Calculated properties

BaMgO₂ (P3₁21, trigonal) was studied in DFT (PBEsol), where its minimum optical phonon frequency ω_min at the Γ point (imaginary modes negative) equals 76.70 cm-1, its ε_∞ (isotropic average) equals 3.715, its directionally averaged long-wavelength refractive index equals 1.927 and its birefringence n_∥ − n_⊥ relative to the optic axis equals 0.023.
Al₂NP (R3m, rhombohedral) was studied in DFT (PBEsol), where its minimum optical phonon frequency ω_min at the Γ point (imaginary modes negative) equals 148.0 cm-1.